Computed values

formula, symmetry, functional, result
DyWB3, P2_1/m, DFT (PBE), density 10.93 g/cm³; energy above competing phases -39 meV/atom; states at Fermi level 0.24 per eV per atom
Cs3Rb2CuSb2, R-3m, r2SCAN+rVV10, density 4.46 g/cm³; energy above competing phases -1 meV/atom; cohesive energy 2.23 eV/atom